low-density a-InGaZnO₄ (ρ = 5.53 g/cm³), O atom (bonded to 1 In, 1 Ga and 1 Zn; 3.21 Å from the defect) at interstitial H (charge +1; as a hydroxyl; nearest metals Zn at 2.4 Å, Ga at 2.6 Å, Ga at 2.6 Å, In at 3.1 Å and Zn at 3.2 Å) by DFT (r2SCAN) (remark: such values missed their lab check; a learned potential made the glass) → quadrupole coupling C_Q of ¹⁷O 5.93 MHz, field-gradient asymmetry η 0.34
Ga₂O₃ in the amorphous state, O atom (bonded to 3 Ga; 2.72 Å from the defect) at interstitial H (charge -1; as H on metal; nearest metals Ga at 1.5 Å, Ga at 3.0 Å, Ga at 3.1 Å, Ga at 3.1 Å and Ga at 3.2 Å) by DFT (r2SCAN) (remark: such values missed their lab check; a learned potential made the glass; usually not the lowest form at this charge) → quadrupole coupling C_Q of ¹⁷O 4.57 MHz, field-gradient asymmetry η 0.26